Calculated properties

At the r²SCAN+U+rVV10 level, RaCoCl4 [I41/amd] shows an electron effective mass of 31.00 m_e.

According to r²SCAN+rVV10, C20H22Br2I2N8O4S2 [P-1] has an electron effective mass of 3.10 m_e.